According to r2SCAN-D4/SMD//B3LYP-D4, HF-mediated Ge–O bond scission in the GeO2 model cluster Ge(OH)3-OGe(OH)3 in water (no extra explicit waters, [etchant] = 1 mol/L, alternative (non-lowest) associative route) (remark: this method missed its lab check) has a Gibbs free energy of activation ΔG‡ at 25 °C for the greatest climb from the reactants or any previously reached minimum of 77.4 kJ mol⁻¹.
According to PBEsol on r2SCAN geometries, Fe replacing N in tetragonal dititanium nitride (#136) (chemical potentials bounded by the elemental phases or spontaneous vacancy formation, competing compounds not considered) (remark: not checked against measurements) has a Fe impurity formation energy in the Ti-rich limit, referenced to bulk Fe of 1.97 eV and a Fe impurity formation energy in the N-rich limit, referenced to bulk Fe of 6.39 eV.
At the r2SCAN on HSE06 geometries level, Pd replacing Al in wurtzite aluminium nitride (#186) (q = -1, S = 1, approx. Cs point group) shows a total spin population on the Al atoms of 0.07 electrons, a total spin population on the N atoms of 0.83 electrons and a total spin population on the Pd atoms of 1.10 electrons.
According to DFT-HSE06, Os replacing Sn in tetragonal rutile stannic oxide (charge +3, spin 1/2, about D2h symmetry, nucleus: Sn with 6 O at 2.05 to 2.12 Å, 5.87 Å from the atom with the most spin, mean of 4 alike) (remark: the isotropic part lacks core polarization) has a smallest-magnitude ¹¹⁹Sn A-tensor principal component of -13.0 MHz, a ¹¹⁹Sn HFC tensor principal value (second largest in magnitude) of -13.1 MHz and an A(¹¹⁹Sn) principal value (largest in magnitude) of -16.4 MHz.
According to optB86b-vdW on r2SCAN geometries, dissolved Ni in RhSi (Pnma) (rich limits set by the pure elements or spontaneous vacancies, ignoring other compounds) (remark: not checked against measurements) has an equilibrium activation energy for diffusion by the interstitial mechanism, relative to its most stable site (Rh-rich limit) of 2.15 eV and an equilibrium activation energy for diffusion by the interstitial mechanism, relative to its most stable site (Si-rich limit) of 3.72 eV.
According to DFT-r2SCAN, an O atom (bonded to 1 In, 2 Ga and 1 Zn; 3.36 Å from the defect) at interstitial H (charge -1; as H on metal; nearest metals Ga at 1.8 Å, In at 1.9 Å, Ga at 2.8 Å, Ga at 3.0 Å and Zn at 3.2 Å) in a-InGaZnO (In:Ga:Zn = 1:4:1) (remark: not checked against measurements; a learned potential made the glass; usually not the lowest form at this charge; without the cell's charged background, about 0.2 eV higher per unit of positive charge; with the core hole its sign may differ) has an O 1s binding energy shift in the initial-state approximation, relative to the O mean in the pristine film of 0.36 eV and a defect-induced initial-state shift in the O 1s binding energy of the same atom of -0.49 eV.
According to DFT-PBEsol, the band of the O-H stretch of hydrogen-bonded OH bonded to Si (the lower in wavenumber of 2 such; one mode per cell) at the reacting site after the step O-Ru(C5H5)(CO)2* + H2O → O-Ru(OH)(CO)2* + CpH (earlier: RuCpEt(CO)2 binds at O-H and loses Et as C2H6) on low-cristobalite SiO2(101) (single-silanol coverage: 4.9 nm⁻²) (1.6 nm² supercell) (remark: not checked against measurements; the product may have lower forms) has an absolute IR intensity A per cell (E-field perpendicular to the surface) of 510 km/mol.
At the DFT-r2SCAN level, He_i at the core of the undissociated 60° dislocation in cubic elemental silicon (#227) (Burgers vector 1/2⟨110⟩, line along ⟨110⟩, glide plane (111), core structure: glide set, with a 5/7 ring and its core atoms paired along the line, one defect per 15.4 Å of line) shows a nearest-neighbour distance of He in the bulk, charge state 0 of 2.40 angstrom, a Löwdin partial charge of He in the bulk for the 0 charge state of 0.06 e and a relaxation volume Ω_rel in the bulk for charge state 0 of 4.4 Å3.
According to DFT-r2SCAN, W interstitial in a-Ni50Zr50 (geometry-optimized from the largest cavities, site average) (remark: a learned potential made the glass) has a Bader charge of W at the saddle point of the lowest-barrier hop of -0.77 e, a V_Bader(W) at the lowest-barrier saddle point of 22.1 Å3, a W magmom at the transition state of the easiest hop of 0 μB and a nearest-neighbour distance of W at the saddle point of the lowest-barrier hop of 2.41 angstrom.
According to DFT-r2SCAN, an O atom (bonded to 2 In and 2 Ga; 3.48 Å from the defect) at interstitial H (charge -1; as a hydroxyl; nearest metals Ga at 2.2 Å, Ga at 2.3 Å, Ga at 2.3 Å, Ga at 2.6 Å and Ga at 2.7 Å) in amorphous In-Ga oxide (In:Ga = 1:5) (remark: such values missed their lab check; a learned potential made the glass; metals trap two of the electrons, and in HSE06 such forms are almost never as stable as charge +1; includes a lasting rearrangement of the glass) has a ¹⁷O quadrupole coupling C_Q (eQV_zz/h) of 1.27 MHz and an EFG tensor asymmetry of 0.68.
According to TASK on r2SCAN+rVV10 geometries, 2H-stacked WSe2 (P63/mmc) in which chlorine substitutes for 1% of the selenium atoms (impurity density 3.2×10²⁰ cm⁻³) (layered bulk crystal, periodic neutral dopants, pristine r2SCAN+rVV10 cell, no SOC) (remark: not checked against measurements) has a supercell magnetic moment per dopant atom of 0.38 μB, a Cl magnetic moment of 0.01 μB and a spin moment on the atoms adjacent to Cl of 0.26 μB.
According to DFT (LDA), a parallel bilayer of GaSe-type AlSe on GaSe in AbbA CaaC stacking (site order bottom to top, uppercase = anion, coherently strained layers) (remark: not checked against measurements) has a total energy relative to the AbbA BccB-stacked bilayer of -0.94 meV per unit cell, a vdW gap d_vdW (atomic plane to atomic plane) of 3.136 angstrom, an electrostatic potential step Δφ across the slab (vacuum above minus below) of 60.5 mV, a rigid-layer shear (C) mode frequency of 14.8 1/cm and a LB mode frequency (rigid-layer approximation) of 26.9 1/cm.
According to DFT-r2SCAN, an H-decorated V_Si near the Si3N4/Si(001) interface (1.2 Å from interface 1 on the Si side) (remark: one site in one model; the defect moves or rebonds away from this site; includes a wider rearrangement of the stack; the passivant doesn't stay bonded at the defect; its rebonding leaves an atom further out short of a bond; its depth differs with its charge; not checked against measurements) has an energy gain on capture of a free H atom (positive if bound) without change of the charge state +1 of 4.21 eV.
At the DFT-r2SCAN level, substitutional Ge on the Ga site at the Ga core of a Lomer dislocation in cubic gallium(III) arsenide (#216) (Burgers vector 1/2⟨110⟩, line along ⟨110⟩, glide plane (001), core structure: 5/7 ring, one defect per 16.0 Å of line) (remark: this method missed its lab check in Si; the clean dislocation would itself be charged; includes the potential of a charged line, which depends on the cell; the crystal between the cell's cores is strongly sheared) shows a dislocation binding energy of the defect with charge +1, positive if attractive of 1.01 eV.
According to ωB97M-V/SMD//B3LYP-D4, H3PO4-aided B-N bond scission by H2O in B(NH2)(OH)-NHB(NH2)2 (cluster representing boron nitride), aqueous phase (3 added explicit waters, c(etchant) = 1 mol/L, along the associative path) (remark: this method missed its lab check; no saddle was found, so a constrained structure stands in for it) has an electronic energy of the first transition state (B-O bond formation) relative to the separated reactants of -54.3 kJ mol⁻¹.
At the ωB97X-D3(BJ) level, the gas-phase ligand exchange Hf(N(CH3)2)3Cp + Si2H6 → HfH(N(CH3)2)2Cp + CH3N(CH3)SiH2SiH3 shows a length of the first reactant's hafnium–nitrogen bond undergoing reaction of 2.05 angstrom, a Mayer bond order of the first reactant's reacting hafnium–nitrogen bond of 1.04, a first reactant's Hirshfeld charge on hafnium of 0.63 e, a second reactant's reacting Si–H bond length of 1.49 angstrom, a Mayer bond order of the reacting Si-H bond in the second reactant of 0.95 and a Hirshfeld charge q(Si) at the reaction centre of the second reactant of 0.2 e.
At the G0W0@ωB97X-D3(BJ)//ωB97X-D3(BJ) level, gaseous Ir(OH)2 (name: dihydroxoiridium) (remark: not checked against measurements; a ground state's spin is unsure; spin-contaminated) shows a negative of the energy of occupied level 7 relative to vacuum, counted from the highest, degenerate levels grouped of 12.9 eV, a negative of the energy of occupied level 8 relative to vacuum, counted from the highest, degenerate levels grouped of 13.9 eV, a negative of the energy of occupied level 9 relative to vacuum, counted from the highest, degenerate levels grouped of 14.2 eV, a negative of the energy of occupied level 10 relative to vacuum, counted from the highest, degenerate levels grouped of 14.9 eV, a negative of the energy of occupied level 11 relative to vacuum, counted from the highest, degenerate levels grouped of 17.0 eV and a negative of the energy of occupied level 12 relative to vacuum, counted from the highest, degenerate levels grouped of 19.0 eV.
According to DFT (LDA), Ca-Hf co-doped h-BN-like Al0.75Sc0.25N (8.33% Ca, 8.33% Hf of cation sites), constrained to be planar (zero external stress, random alloy modelled by one Al28Sc12Hf4Ca4N48 SQS) (remark: not checked against measurements) has an a lattice parameter of 3.466 angstrom and a c of 4.312 angstrom.
According to r2SCAN+rVV10, CuInP2Se6 monolayer, CuInP2S6 structure type (at -4% biaxial strain, relaxed from a polar start, dipole pointing down) (remark: not checked against measurements; it has no polar well) has a calculated band gap of 1.17 eV.
At the r2SCAN+rVV10 level, the band of the symmetric Co-O stretch of O bonded to two Co and Mo (one mode per cell) at the reacting site after the step MoO2Cl2 → MoO2Cl* + Cl* on clean Co(0001) (0.8 nm² supercell) (remark: such values missed their lab check in r2SCAN+rVV10; the product may have lower forms) shows a harmonic wavenumber of 324 1/cm.
According to PBEsol on r2SCAN geometries, an extra Li atom in amorphous HfSiO4 (Fermi level at mid-gap) (remark: not checked against measurements; a learned potential made the glass) has a charge state with the lowest formation energy of 1 e.
At the RPBE//rev-vdW-DF2 level, the reaction Rh(EtCp)(chd)* + O* → Rh(EtCp)* + cyclo[CH(O)CHCH2CH2CHCH]* on Rh(100) (chd: 1,3-cyclohexadiene) (remark: this method puts whole depositions too far uphill) shows a reaction energy with each species adsorbed separately of -1.63 eV.
According to ωB97X-D3(BJ), the first-order saddle point on the gas-phase protolysis pathway from WCl5 + PH3 to W(PH2)Cl4 + HCl (doublet PES) has a r(H–Cl) for the bond being formed of 1.46 angstrom and a Mayer bond order of the forming H-Cl bond of 0.58.
According to DFT-r2SCAN, layered h-Al0.67Sc0.33N (constrained flat) doped with 8.33 cat.% Ti and with C on 8.33% of the anion sites (zero external stress, random alloy modelled by one Al28Sc16Ti4C4N44 SQS) (remark: not checked against measurements) has an a lattice parameter of 3.457 angstrom and a c of 4.322 angstrom.
According to DFT-r2SCAN, a complex of N replacing O and C replacing O in orthorhombic hafnium dioxide (#29) (charge +3, at a 3-fold site of O, C1 symmetry, local vibrational mode: the 2nd highest of 2) (remark: its lab check passed, but had no case like this; the structure may be metastable in r2SCAN) has a change in harmonic vibrational frequency on ¹⁵N labelling of the ¹⁴N atom of the defect of -12.6 1/cm, a change in harmonic wavenumber when the defect's carbon-12 atom is replaced by carbon-13 of -10.7 1/cm and a harmonic isotopic shift on replacing ¹⁶O with ¹⁸O at a site 1.45 Å from the defect's C of -4.7 1/cm.
At the LAK on r2SCAN geometries level, a Zn atom (bonded to 5 O; 3.64 Å from the defect) at interstitial H (charge +1; as a hydroxyl; nearest metals In at 2.5 Å, Zn at 2.6 Å, In at 2.6 Å, Zn at 2.7 Å and Zn at 2.8 Å) in a-InGaZnO (In:Ga:Zn = 2:1:3) (remark: such values missed their lab check; a learned potential made the glass; the sign means little, as η is near 1) shows a ⁶⁷Zn C_Q of 15.1 MHz.
According to r2SCAN+rVV10, one W atom adsorbed on two Ag monolayers grown pseudomorphically on Pt(111) (remark: this method missed its lab check on metal adatoms; the slab's magnetism may be an artefact; the added element's arrangement is assumed) has an adatom adsorption energy, E_ads = E(slab+atom) − E(slab) − E(atom) of -2.416 eV.
At the rev-vdW-DF2 level, an ordered monolayer of the alkyne C20H38 (R-C≡CH → RCC* + ½ H2, R = octadecyl) on clean Ta(110) (packing density 3.72 molecules/nm², 2 per supercell) (remark: this kind of calculation missed its lab check; such changes were mostly too negative) shows a coating-induced work function change of -1.00 eV.
According to r2SCAN+rVV10, a shorted capacitor of tetragonal (P4mm) BaTiO3 (001) between Al(001) electrodes (16 cation planes thick, ending in TiO2 below and BaO above, fcc Al strained to fit the film, started as one domain, polarized away from the top interface) (remark: not checked against measurements; an electrode reconstructed) has an out-of-plane strain εzz in the middle of the film (vs. bulk at the same in-plane lattice constants) of -0.4 %.
According to r2SCAN+rVV10, a lone F adatom on an octahedrally coordinated (1T) HfSe2 monolayer (remark: may depend on the cell and k-mesh) has a nearest-neighbour distance to Hf at the saddle point for the most facile hop of 2.01 angstrom, a saddle-point height over the outermost atom of the clean surface, lowest-energy hopping path of 0.46 angstrom, a Bader charge at the transition state of the lowest-barrier hop of -0.76 e and a size of the adatom's Hirshfeld spin moment at the activated state of the easiest hop of 0.00 μB.
According to DD-RSH-CAM, K replacing Ga in zinc-blende gallium(III) antimonide (#216) (remark: a further charge may be stable) has a highest thermodynamically stable charge state of 0.00 e and a lower limit of the stable charge states of -2 e.
According to r2SCAN-D4//ωB97X-D3(BJ), the reactant complex of the gas-phase protolysis ScCp3 + N2H4 → Sc(NH2NH)Cp2 + CpH (spin multiplicity 1) (remark: not checked against measurements) has a relative enthalpy at 298 K (vs. separated reactants) of -71.5 kJ mol⁻¹.